Simulation summary

Compound	Space group	System	Functional	Remark	Result	experimental value
(101)-oriented In4Pt surface	P4/nbm	slab thickness = 6.4 Å	DFT-PBEsol	-	avg. NN distance rNN 2.695 Å; slab thickness d between the centres of the outermost atoms 5.038 Å; smallest interatomic separation 2.656 Å	-
cotunnite (PbCl2)	Pnma	(110) facet, slab thickness = 5.4 Å	mTASK	-	theoretical energy gap 5.6 eV	bulk PbCl2 (orthorhombic, Pnma): band gap = 4.88 eV (298 K)
IrFe7	I4/mmm	-	MS-B86bl	-	DOS within ~0.4 eV of EF 0.770 states/eV per atom; DOS spin polarization near EF 23.78 %; maximum local spin moment 2.554 μ_B	-
MgBaS2	Pmmn	-	DFT-PBEsol	-	hole effective mass (harmonic mean over directions) 0.565 m_0; Hill-averaged shear modulus GH 26.93 GPa; E_Hill 69.11 GPa; Poisson's ratio from the Hill-averaged bulk and shear moduli 0.283; longitudinal sound velocity vl (polycrystalline) 4.843 km/s	-
Ta3Ti3GeSi2	P-62m	-	r²SCAN+SOC	-	DOS within ~0.4 eV of EF 0.733 states/eV per atom	-
Sn3TaS6Se2	-	neutral S monovacancy (site 3 of 6) in a sheet, 36-atom host supercell	HSEsol	doubtful	workfunction 5.1 eV	-
Ga2NiY	Cmcm	-	DFT (LDA)	-	theoretical energy gap 0.0 eV	-
Al3InAsSb3	Pm	-	DFT (r2SCAN)	-	unit-cell parameter a 7.527 Å; lattice parameter b 4.342 Å; c lattice constant 7.549 Å	-
Sc2Ba3O7	I4/mmm	neutral interstitial Li, 60-atom host supercell	AM05	doubtful: a missing or small moment may come from starting with too little spin, or none	DOS within ~0.4 eV of EF 0.907 states/eV per atom	-
Mn2LaBaS5	P4/mmm	P atom occupying a S lattice site (site 2 of 2), 1 of 20 replaced	HSE12	not the ground state	cell spin magnetic moment 35 μ_B; maximum local spin moment 4.290 μ_B	-
Cu4Tl3NaTe2O12	C2/m	Zn atom occupying a Tl lattice site (site 2 of 2), 1 of 6 replaced	HSEsol	not the ground state	theoretical largest gap near EF 2.442 eV; theoretical electronic gap between occupied and empty levels 0.041 eV; cell spin magnetic moment 7 μ_B; maximum local spin moment 0.721 μ_B	-
(110)-oriented TlHgYMg surface	F-43m	slab thickness = 7.6 Å	HISS+SOC	doubtful: it includes the strain energy of another functional's geometry	surface energy σ 0.8 J/m²	-
Rh5Ta4	-	(100) film, ≈8-Å-thick layer, film plane {110} in the underlying cubic frame, outermost Rh exchanged for Cu	DFT-PBEsol	-	workfunction 4.4 eV	-
(100)-oriented Mn3Ba2As2O2 surface	I4/mmm	slab thickness = 3.9 Å	DFT-PBEsol	not the ground state	avg. NN distance rNN 2.280 Å; slab thickness d between the centres of the outermost atoms 3.083 Å; smallest interatomic separation 1.957 Å	-
(110)-oriented Ti6C3O2 surface	C2/m	slab thickness = 13.0 Å	DFT (r2SCAN)	-	workfunction 3.2 eV	-
(110)-oriented Sn4Sr surface	Cmcm	slab thickness = 18.3 Å	r²SCAN+SOC	doubtful	DOS within ~0.2 eV of EF 0.468 states/eV per atom	-
ordered K0.5Li0.5Br	Cmcm	neutral Li monovacancy, 32-atom host supercell, chemical potentials taken from the elemental phases	DFT-PBEsol	-	formation energy 4.1 eV	-
SnLa2BaO6	P21/c	vanadium atom occupying a Sn lattice site, 1 of 4 replaced	hybrid DFT (HSE06)	-	substitution energy E_sub -2.5 eV	-
LaCaN4	C2	Na atom occupying a Ca lattice site, 1 of 4 replaced	DFT (r2SCAN)	-	DOS within ~0.4 eV of EF 0.459 states/eV per atom	-
(110)-oriented BiSnIn surface	F-43m	slab thickness = 5.2 Å	DFT (LDA)	doubtful: it includes the strain energy of another functional's geometry	surface energy σ 0.4 J/m²	-
CoPdNi2	R3m	-	DFT (r2SCAN)	-	lowest zone-centre optic mode frequency (negative when imaginary) 74.37 cm-1	-
Al2GaIn3As6	Cm	neutral antisite Al on the As sublattice (next to 1 Al and 3 In), 36-atom host supercell, chemical potentials taken from the elemental phases	DFT (r2SCAN)	-	formation energy 3.1 eV	-
(101)-oriented Fe2Sr2BaO6 surface	I4/mmm	slab thickness = 7.6 Å	PET-OMat-S (machine-learned potential)	not the ground state	surface energy σ 0.6 J/m²	-
(001)-oriented SnInCu2 surface	Pmmn	slab thickness = 7.1 Å	SOGGA	doubtful: it includes the strain energy of another functional's geometry	surface energy σ 1.0 J/m²	-